DFT results

fluorite CaF₂, interstitial platinum atom (Ptᵢ) by HSE06 (remark: a lower state may be missing; this method missed its lab check on levels) → zero-phonon line (ZPL) for hole capture at q = 0 4.76 eV, reorganization energy for hole capture by the q = 0 defect 2.16 eV, emission maximum assuming radiative hole capture by a center of charge 0 2.60 eV, emission bandwidth at 300 K for hole capture by a center of charge 0 0.83 eV